Y5BSe4 in #87; PBEsol; formation energy per atom: -1.61 eV atom⁻¹
CaLa2HfO6 in #148; HSE06; formation energy per atom: -3.55 eV atom⁻¹
RbFeSe2 in #15; SevenNet-0 (machine-learned potential); formation energy per atom: -0.70 eV atom⁻¹
In2GaTe2S in P4mm; HSE06+D3(BJ) (remark: doubtful: it includes the strain energy of another functional's geometry); formation energy per atom: -0.14 eV atom⁻¹